With OFR2, we obtain for a Si_W center in Pt2W [Immm, #71] (1 in 9) a DOS within ~0.4 eV of EF of 0.507 states/eV per atom.
With BEEF-vdW, we obtain for a neutral V_Al center (next to 4 Cu and 4 Ni) in Al4CuNi3 [Pmmm, #47] (32-atom cell) a DOS within ~0.4 eV of EF of 0.370 states/eV per atom.
With WC, we obtain for a Sn_Ta center (site 2 of 2) in NbTa2HfC4 [Pmm2, #25] (1 in 8) a DOS within ~0.4 eV of EF of 0.296 states/eV per atom.
With HISS, we obtain for the (100) surface of Ga5NAs4 [Imm2] (7.7 Å film) a calculated minimum vertical band gap of 2.355 eV.
With LDA, we obtain for the (100) surface of BaSO4 [Pnma] (8.8 Å film) a conduction band minimum below the vacuum level of 1.41 eV.
Calculations on a Cd_Ca center in SnAl5Ca2Sr3 [P-6m2, #187] (25% Cd) with r2SCAN yield a DOS within ~0.4 eV of EF of 0.413 states/eV per atom.
Calculations on Au4GeO4 [P42/n] with PBEsol (remark: doubtful: two programs disagree under PBEsol) yield a formation energy from the elements of -0.35 eV/atom.
With r2SCAN+rVV10, we obtain for the (001) surface of YGe [I41/amd, #141] (16.0 Å film) a work function φ of 2.73 eV.